We ran r2SCAN+rVV10 with HSE06 band edges on β′-NbRu (101) on a trigonal tellurium (10-10) substrate (remark: this method failed a lab check: a barrier's change between two metals on one substrate) and found that its electron barrier is 0.425 eV and its hole barrier is -0.0135 eV.

We ran r2SCAN+rVV10 on cubic yttrium dodecaboride (100) on cubic yttrium phosphide (100) and found that its work of separation is 2.08 J/m², its shortest distance across is 1.99 Å and its contact potential is 0.834 eV.

When a cadmium chloride/tin diselenide van der Waals heterostructure is calculated with r2SCAN+rVV10, the binding energy is 10.1 meV/Å², the spacing is 3.44 Å and the interface dipole is -0.0575 eV.

We ran r2SCAN+rVV10 with HSE06 band edges on cubic lutetium titanate (110) grown on cubic rubidium iodide (110), coincidence cell 2 and found that its valence offset (film less substrate) is -1.05 eV and its conduction offset (film less substrate) is -1.39 eV.

We ran a dielectric-dependent hybrid with spin–orbit coupling on Sr0.5Pb0.5HfO3/La0.5Y0.5ScO3 on Sr0.5Pb0.5HfO3(001) and found that its hole barrier from the first layer into the second is 0.634 eV, its calculated first layer's gap is 4.27 eV and its calculated second layer's gap is 6.06 eV.

When rhombohedral Ge₄As₂Te₇ (0001) grown on hexagonal molybdenum ditelluride (0001) is calculated with r2SCAN+rVV10 with HSE06 band edges, the valence offset (film less substrate) is 0.751 eV and the conduction offset (film less substrate) is -0.293 eV.

When cubic potassium selenide (110) on cubic gallium arsenide (110) is calculated with r2SCAN+rVV10, the work of separation is 0.645 J/m², the shortest distance across is 2.45 Å and the interface dipole is -2.22 eV.

When P-3m1 Ta2C(01-11) on Pnma YScO3(001) is calculated with r2SCAN+rVV10 (remark: this method failed a lab check: work of separation), the work of separation is 2.11 J/m².

We ran r2SCAN+rVV10 on perovskite praseodymium scandate (001) on cubic rubidium oxide (110) and found that its work of separation is 1.07 J/m², its shortest distance across is 2.05 Å and its interface dipole is 2.25 eV.

We ran r2SCAN+rVV10 on trigonal magnesium bromide (0001) on tetragonal tin dioxide (110), coincidence cell 2 and found that its work of separation is 0.266 J/m², its shortest distance across is 3.08 Å and its interface dipole is -0.179 eV.

When the junction between InₓGa₁₋ₓAs (x = 0.125) and AlₓGa₁₋ₓAs (x = 0.0625) grown on GaAs(001) is calculated with HSE06 with spin–orbit coupling, the electron barrier from the first layer into the second is 0.185 eV, the hole barrier from the first layer into the second is 0.0990 eV, the calculated first layer's gap is 1.09 eV and the calculated second layer's gap is 1.37 eV.

We ran r2SCAN+rVV10 on Fm-3m HoS(100) on Fdd2 Y3Ge5(001) and found that its work of separation is 1.28 J/m², its shortest distance across is 2.79 Å and its contact potential is -1.96 eV.